* Pt₂Ag₂Zn in No. 139: r²SCAN density of states N(E) averaged over approximately EF ± 0.2 eV 0.282 states/eV per atom
* Li₂PtGa in No. 216: vdW-DF2 density of states N(E) averaged over approximately EF ± 0.2 eV 0.370 states/eV per atom, ⟨vF⟩ 7.902 10⁵ m/s, direction-averaged Drude plasma frequency 6.661 eV, direction-averaged resistivity scaling figure of merit (ρ0λ) 9.594 10⁻¹⁶ Ω m²
* Sc₃Zn₂Ga in No. 164: r²SCAN+rVV10 density of states N(E) averaged over approximately EF ± 0.2 eV 0.673 states/eV per atom
* Sr2NiAl2Ga in P-6m2: GGA-PBEsol density of states N(E) averaged over approximately EF ± 0.2 eV 0.731 states/eV per atom
* CaNi₂As₂ in No. 139: SCAN density of states N(E) averaged over approximately EF ± 0.2 eV 0.481 states/eV per atom
* YPdP in P63/mmc, +2% biaxial strain in the (0001) plane: WC (remark: doubtful: the average over energy may be far from the value at the Fermi level itself, and can even change the other way) density of states N(E) averaged over approximately EF ± 0.2 eV 0.359 states/eV per atom
* Ag₂AuSn₂ in No. 156, at 3 GPa: WC (remark: doubtful: the cells may differ in a second way, such as a distortion that only some of them made, so their differences needn't come from the stated change) density of states N(E) averaged over approximately EF ± 0.2 eV 0.367 states/eV per atom
* Ti3Cu in Fm-3m: r²SCAN (remark: doubtful: the cells may be in different spin or electronic states, so their differences needn't come from the stated change) density of states N(E) averaged over approximately EF ± 0.2 eV 0.815 states/eV per atom, ⟨vF⟩ 2.033 10⁵ m/s
* HfTiSi in No. 129, +1.6% uniaxial strain along [110]: GGA-PBEsol density of states N(E) averaged over approximately EF ± 0.2 eV 0.814 states/eV per atom, ΔE vs. the undeformed cell 2.832 meV/atom, uniaxial stress (+ tensile, − compressive) 3.496 GPa
* InSb in No. 11: HSE (remark: doubtful) density of states N(E) averaged over approximately EF ± 0.2 eV 0.421 states/eV per atom
* BaZn₃Ga in No. 107: r²SCAN+SOC density of states N(E) averaged over approximately EF ± 0.2 eV 0.536 states/eV per atom
* MnAl in No. 221, +2% biaxial strain in the (111) plane, other dimensions held: LDA density of states N(E) averaged over approximately EF ± 0.2 eV 1.098 states/eV per atom, ⟨vF⟩ 2.560 10⁵ m/s, degree of spin polarisation around EF -82.66 %, highest spin moment of any atom 1.800 μB, ΔE vs. the undeformed cell 12.53 meV/atom, avg. in-plane stress (+ = tension) 7.964 GPa; vs experiment: unstrained MnAl (τ, P4/mmm): ordered moment 1.94 μB (for Mn)
* YC in No. 166: HSE density of states N(E) averaged over approximately EF ± 0.2 eV 0.288 states/eV per atom, ⟨vF⟩ 3.801 10⁵ m/s
* damiaoite (PtIn₂), +2.25% uniaxial strain along [110]: r²SCAN+SOC density of states N(E) averaged over approximately EF ± 0.2 eV 0.371 states/eV per atom, ⟨vF⟩ 11.24 10⁵ m/s, ΔE vs. the undeformed cell 3.244 meV/atom, uniaxial stress (+ tensile, − compressive) 2.150 GPa
* Ag3CuAl2 in P3m1: WC density of states N(E) averaged over approximately EF ± 0.2 eV 0.271 states/eV per atom
* HfTiNbN₃ in No. 107: HSE density of states N(E) averaged over approximately EF ± 0.2 eV 0.297 states/eV per atom
* ZnGeAs₂ in No. 115: r²SCAN+rVV10 density of states N(E) averaged over approximately EF ± 0.2 eV 0.033 states/eV per atom, ΔE (vs. I4̄2d phase) 27.02 meV/atom
* NbGa3 in I4/mmm: LDA density of states N(E) averaged over approximately EF ± 0.2 eV 0.165 states/eV per atom, ⟨vF⟩ 3.418 10⁵ m/s
* ZrTiSe4 in P2/m, -3% biaxial strain in the (100) plane: optB88-vdW density of states N(E) averaged over approximately EF ± 0.2 eV 0.242 states/eV per atom
* ZrN in P-62m, +1.2% biaxial strain in the (0001) plane: r²SCAN+rVV10 density of states N(E) averaged over approximately EF ± 0.2 eV 0.658 states/eV per atom
* Zr₄CN₃ in No. 6: HSE density of states N(E) averaged over approximately EF ± 0.2 eV 0.308 states/eV per atom
* MgRhAl in No. 189: BLYP density of states N(E) averaged over approximately EF ± 0.2 eV 0.361 states/eV per atom
* NiIn₆ in No. 123: HSE density of states N(E) averaged over approximately EF ± 0.2 eV 0.379 states/eV per atom
* YCu₄Zn₂ in No. 139: HSE density of states N(E) averaged over approximately EF ± 0.2 eV 0.398 states/eV per atom, G_Hill 35.21 GPa, Hill-averaged Young's modulus 94.12 GPa, elastic modulus C11 147.0 GPa, elastic modulus C12 86.91 GPa, elastic modulus C13 54.01 GPa
* Ba2ScZrO6 in C2/m, on the lattice of Ba2YZrO6: MS-B86bl density of states N(E) averaged over approximately EF ± 0.2 eV 0.675 states/eV per atom
* HfSi₂ in No. 180: r²SCAN+SOC density of states N(E) averaged over approximately EF ± 0.2 eV 0.320 states/eV per atom
* Pt₃Se₄Te₂ in No. 156, at 1 GPa: LDA density of states N(E) averaged over approximately EF ± 0.2 eV 0.346 states/eV per atom
* Ti₂NbGe₂Si₄ in No. 21: rVV10 density of states N(E) averaged over approximately EF ± 0.2 eV 0.333 states/eV per atom
* CoPt₃ in No. 12, +3.6% biaxial strain in the (001) plane, other dimensions held: GGA-PBEsol density of states N(E) averaged over approximately EF ± 0.2 eV 1.241 states/eV per atom, ⟨vF⟩ 3.145 10⁵ m/s, degree of spin polarisation around EF -35.98 %, highest spin moment of any atom 2.112 μB, ΔE vs. the undeformed cell 61.26 meV/atom, avg. in-plane stress (+ = tension) 17.37 GPa; vs experiment: unstrained CoPt3 (L1_2 ordered, Pm-3m): ordered moment 1.64 μB (for Co, bulk, chemically ordered, polarized neutron scattering)
* TiPtAl2 in P4/mmm: HSE density of states N(E) averaged over approximately EF ± 0.2 eV 0.332 states/eV per atom, ⟨vF⟩ 7.203 10⁵ m/s
* Ta2N in P63/mmc: HSE density of states N(E) averaged over approximately EF ± 0.2 eV 0.414 states/eV per atom
* InBPAs in No. 25: MS-PBEl density of states N(E) averaged over approximately EF ± 0.2 eV 0.034 states/eV per atom